Simulation summary

non-crystalline In–Ga–Zn oxide with [In]:[Ga]:[Zn] = 3:1:2, Zn atom (neighbours O at 1.95, 1.96, 2.00 and 2.08 Å; nearest metal Zn at 2.97 Å; 2.32 Å from the defect) at interstitial H (charge +1; as a hydroxyl; nearest metals Zn at 2.3 Å, Zn at 2.3 Å, In at 2.6 Å, In at 2.9 Å and In at 3.0 Å); HSE06 on r2SCAN geometries (remark: such values missed their lab check; a learned potential made the glass); ⁶⁷Zn C_Q 27.8 MHz; η (EFG) 0.20